Compound; Space group; Case; Theory; Remark; Result
LuFe2; Fd-3m; zinc substituting for iron (Zn(Fe)), 1 out of 16; GGA-PBEsol; doubtful; net magnetic moment of the simulation cell (spin only) 22.26 μB
WMoS4; P-6m2; neutral Mo vacancy, under +3% of biaxial strain in the (0001) plane, 24-atom cell; PBE+D3(BJ); doubtful: the moment doesn't fit the electron count, so bands are partly filled on this k-mesh; "net magnetic moment of the simulation cell (spin only) 1.796 μB; largest single-site spin moment (m_max) 0.259 μB"
Hf3ZrO8; I-42m; neutral Li interstitial, 24-atom cell; mBJ; -; "net magnetic moment of the simulation cell (spin only) 1 μB; largest single-site spin moment (m_max) 0.266 μB"
SrSnS3; Pnma; Bi substituting for Sn, 1 in 8; r²SCAN; doubtful: the moment doesn't fit the electron count, so bands are partly filled on this k-mesh; "net magnetic moment of the simulation cell (spin only) 0.778 μB; largest single-site spin moment (m_max) 0.105 μB"
Al3BN4; Cmc21; neutral interstitial copper atom (Cu(i)), 32 atoms per supercell; GGA-PBE; doubtful: the moment doesn't fit the electron count, so bands are partly filled on this k-mesh; "net magnetic moment of the simulation cell (spin only) 0.782 μB; largest single-site spin moment (m_max) 0.044 μB"
Al2TaVO8; Cm; neutral aluminum monovacancy (v(Al)) (site 1 of 2), 36 atoms per supercell; PBEsol+U; -; net magnetic moment of the simulation cell (spin only) 1 μB
InAlO3; P63/mmc; neutral aluminum monovacancy (V(Al)), 30 atoms per supercell; PBE+D3(BJ); -; "net magnetic moment of the simulation cell (spin only) 3 μB; largest single-site spin moment (m_max) 0.342 μB"
Sb2SSeI2; Pmn21; neutral H interstitial, 24-atom cell; LDA; doubtful: the moment doesn't fit the electron count, so bands are partly filled on this k-mesh; "net magnetic moment of the simulation cell (spin only) 0.875 μB; largest single-site spin moment (m_max) 0.556 μB"